Calculated properties

* trigonal HfNbMo2N4 [P3m1, trigonal]: r2SCAN (remark: doubtful) ρ_ph(300 K) in the ab plane 73.72 uOhm cm, phonon-limited resistivity along the c axis at room temperature 634.2 uOhm cm, electron-phonon coupling constant λ 2.256, electronic mean free path ℓ at room temperature 1.335 nm